Computed values

With GGA-PBEsol, we obtain for SnZn2Mg2SiO8 (C2/m) an enthalpy of mixing ΔH_mix from the Imma end members MgZnSnO4 and MgZnSiO4 of 22.37 meV atom⁻¹.